DFT results

Calculations on O_Ge in zincblende Ge0.5Si0.5 (ordered structure, neutral defect, O relaxed off-site, resembling an interstitial–vacancy pair) with hybrid DFT (HSE06) (remark: from a small supercell, whose images affect the defect strongly) yield an interatomic distance from O to each of its 2 nearest Si among the neighbours of O and of its original site of 1.69 Å, an O–Si bond-stretching force constant k (2 closest Si among the neighbours of O and of its original site) of 15.8 eV/Å², an oxygen–silicon separation for the 3rd to 4th closest Si atoms in the combined coordination environment of O and its starting site of 3.07 Å and an O–Si bond-stretching force constant (3rd to 4th closest Si atoms among the neighbours of O and of its original site) of 0.2 eV/Å². With r2SCAN+SOC, we obtain for Cr3Si-type Mo3Pt (r2SCAN-optimized geometry) (remark: the lattice has imaginary phonons at 295 K in one or more functionals) an average Fermi velocity of 3.96 ×10⁵ m/s. Calculations on vacancy-compensated antipolar Pbca-HfO2 (12.5 cation% Y, 6.25 cation% Ge, 3.12% of O sites vacant) (fully relaxed Hf26Y4Ge2O62 supercell, one special quasi-random structure) with r2SCAN+rVV10 (remark: not checked against measurements) yield a theoretical electronic band gap (counting any defect levels) of 4.18 eV. Calculations on a slab model of the tetragonal HfO2 (112) surface (P42/nmc, free-standing, 8 cation layers) (indexing cell 3.6 Å × 3.6 Å × 5.2 Å, H2O uptake of 2 per 36 Å² per side) with one-shot HSE06 on r2SCAN+rVV10 orbitals and geometries (remark: not checked against measurements; it may have no barrier to the lower form; sensitive to the arrangement of H; only metastable; the k-mesh can miss a band edge) yield a χ (bulk CBM, two-surface average) of 0.86 eV. Calculations on the reaction H(g) + SiH2Cl* → SiH2* + HCl(g) (abstraction by a radical) at a surface C atom at a step's edge on otherwise H-terminated 4H-SiC(0001) with bilayer steps (H bonded to a neighbouring C, A = 2.62 nm² per cell) with r2SCAN+rVV10 yield a ΔE_ZPE of adsorption, prior to reaction of 0.02 eV. With DFT (r2SCAN), we obtain for C substituting for Si at the (113) twin boundary in C54 TiSi2 (substituting on the most open Si site, one solute atom per 0.72 nm², with a the shortest axis and c the longest) (remark: not checked against measurements; the solute relaxes over 1 Å off that site) an energy of the segregated solute minus that of the solute on a substitutional site in bulk TiSi2 of -1.52 eV. Calculations on an O atom (neighbours Ga at 1.78 Å (which has 3 O), Zn at 1.96 Å (4 O), Zn at 2.02 Å (4 O); 3.41 Å from the defect) at an O vacancy (charge +2; the missing O was bonded to 1 In, 1 Ga and 2 Zn; nearest metals Zn at 2.4 Å, In at 2.5 Å, Zn at 2.7 Å, Zn at 2.9 Å and Ga at 3.0 Å) in non-crystalline In–Ga–Zn oxide with [In]:[Ga]:[Zn] = 1:1:2 with r2SCAN with half a core hole (remark: such values missed their lab check; a learned potential made the glass; includes a lasting rearrangement of the glass) yield a defect-induced shift of the same atom's O K-edge onset of -0.78 eV and an O K-edge XAS centroid shift vs. the same atom in the defect-free structure of -0.27 eV. Calculations on an O atom (bonded to 1 In and 3 Zn; 3.31 Å from the defect) at interstitial H (charge -1; as H on metal; nearest metals Ga at 1.6 Å, In at 2.3 Å, Zn at 2.7 Å, Ga at 3.0 Å and Ga at 3.0 Å) in low-density amorphous structure of InGaZnO4 at 4.75 grams per cubic centimetre with DFT (r2SCAN) (remark: such values missed their lab check; a learned potential made the glass; usually not the lowest form at this charge; includes a lasting rearrangement of the glass) yield a ¹⁷O quadrupolar coupling constant C_Q of 2.98 MHz and an EFG asymmetry parameter η of 0.22. Calculations on orthorhombic yttrium monosilicide (YSi) (space group Cmcm, no. 63) (stoichiometric composition) with PBEsol + transition-state theory with r2SCAN vibrations (remark: the same calculation in r2SCAN missed its lab check on diffusion in compounds; a lower path may exist) yield an Arrhenius activation energy of the a-axis net-transport diffusion coefficient (not the tracer one) of Y at 300 °C of 4.42 eV, a log10 D_Y (cm²/s) at 100 °C, ∥ a, net transport, not tracer of -60.4, a log10 D_Y (cm²/s) at 300 °C, ∥ a, net transport, not tracer of -39.5 and a log10 D_Y (cm²/s) at 400 °C, ∥ a, net transport, not tracer of -33.7. With B2GP-PLYP-D3(BJ)//ωB97X-D3(BJ), we obtain for the gas-phase dissociative ionization e⁻ + SiMe2(nBu) → SiMe2⁺ + nBu + 2 e⁻ (remark: not checked against measurements) a thermodynamic energy threshold E_thr at 0 K of 10.20 eV. Calculations on the reaction In(NMe2)* + F* + Ga(NMe2)3(g) → In(NMe2)2* + GaF(NMe2)2(g) at a top In atom (originally bonded to 3 O and 3 F) on fluorinated bixbyite In2O3(111) with 3.4 F/nm² (1.78 nm² slab cell) with RPBE//r2SCAN+rVV10 (remark: not checked against measurements; a state may be metastable) yield a ΔE_rxn for the ligand-uptake step of 0.88 eV. With r2SCAN+rVV10, we obtain for pseudomorphic platinum on a bare TiN (100) surface (2 monolayers) an electronic work function (EWF) of 5.77 eV, a shortest distance between the first layer and substrate N atoms of 2.04 Å, a Bader charge per atom in the first layer of -0.15 e, a magnitude of the Hirshfeld spin moment per top-layer atom of 0.00 Bohr magnetons and a d-band center (ε_d) of the topmost layer relative to E_F of -1.71 eV.